First-principles data

calcium zinc cadmium nitride Ca4ZnCdN4 in Cmmm, #65 / PBEsol+D3(BJ) (remark: doubtful: it includes the strain energy of another functional's geometry) / ΔE_mix vs. I4/mmm Ca2ZnN2 and I4/mmm Ca2CdN2: 6.202 meV atom⁻¹